{"compound": "SiClN(C(CH3)(NCH(CH3)2))(CH(CH3)2) adsorbed on Ni/Si-terminated NiSi(010) (axes b < a < c)", "method": "r2SCAN+rVV10//rev-vdW-DF2", "remark": "the same calculation in rev-vdW-DF2 missed its lab check", "ΔEf (references: CH4(g), NH3(g), SiH4(g), HCl(g), H2(g)) [eV]": 3.91}
{"compound": "palladium at the coincidence-lattice interface of ruthenium (0001) with the titanium-terminated (111) face of TiN", "system": "solute occupying the most open Ru site, one per 1.01 nm², surface cells matched 16:13, rotated by 13.9°, TiN strained 0.3% and 0.3%", "method": "r²SCAN", "remark": "not checked against measurements; an idealized interface, with no sites tried inside the TiN", "E_seg relative to a substitutional site in bulk Ru (negative if bound) [eV]": -0.54}
{"compound": "an extra Ga atom in amorphous Ru80P20", "system": "relaxed from the largest voids, mean over sites", "method": "RPBE on r2SCAN geometries", "remark": "the same calculation in r2SCAN missed its lab check; a learned potential made the glass; single hops understate the barrier to diffusion", "energy barrier of the most facile single hop [eV]": 0.97}
{"compound": "P-4m2 Si3Ge with 7.5×10²⁰ Tl atoms/cm³ occupying 2.08% of the Si positions", "system": "chemically ordered alloy, neutral supercell dopants, site coordinated by 2 Si + 2 Ge, host r2SCAN lattice constants, mm2 site symmetry, SOC neglected", "method": "TASK on r2SCAN geometries", "remark": "not checked against measurements; another form is close in energy, and other methods may prefer it", "change in VBM energy due to doping, with the host atom cores as reference [eV]": 0.200, "spectral weight retained by the valence band edge [%]": 86, "percentage contribution of thallium to the valence band maximum (VBM) [%]": 6.1, "CBM shift upon doping, with host-core alignment [eV]": 0.050, "spectral weight PKm(k) of the conduction band edge state [%]": 96, "Tl contribution to the conduction band minimum [%]": 0.9}
{"compound": "Er-substituted Pbca HfO2 (antipolar orthorhombic), Er/(all cations) = 6.25%, compensating O vacancy site fraction = 1.56%", "system": "Hf30Er2O63 SQS supercell, one configuration, matched to the polar phase's (111) plane at -2% biaxial strain, own lowest-energy orientation", "method": "GGA-PBEsol", "remark": "not checked against measurements", "smallest pseudocubic lattice constant [Å]": 4.992, "middle pseudocubic lattice parameter [Å]": 5.033, "longest cell edge in the pseudocubic setting [Å]": 5.182}
{"compound": "polar orthorhombic (Pca21) ZrO2 with Ba on 6.25% of the cation sites and compensating vacancies on 3.12% of the O sites", "system": "(111) film at +2% biaxial strain, one quasi-random Zr30Ba2O62 cell, uniform polarization reversal through the tetragonal structure", "method": "HSE06 on r2SCAN+rVV10 geometries", "remark": "not checked against measurements; the polar phase is strongly distorted; the tetragonal structure is distorted; the reversed state isn't stable", "barrier to the t-phase [meV per formula unit]": 13.8}
{"compound": "α-germanium monoselenide", "system": "N in an interstitial position (N(i))", "method": "DD-RSH-CAM", "remark": "a charge may not be stable; a lower state may be missing; this method missed its lab check", "(1−/3−) thermodynamic transition level below the conduction band edge [eV]": 0.09}
{"compound": "pristine (0001) face of the α polymorph of Al2O3", "system": "ordered monolayer of the carboxylic acid C12H25NO2 (R-COOH → RCOO* + H*, R = 11-aminoundecyl, H* on a surface anion)", "method": "optB88-vdW on rev-vdW-DF2 geometries", "remark": "not checked against measurements; a small difference, which magnifies errors", "incremental reaction energy per added molecule (2.56 → 3.41 nm⁻², negative if exothermic) [eV]": -4.5, "incremental reaction energy per added molecule (3.41 → 5.11 nm⁻², negative if exothermic) [eV]": -3.3}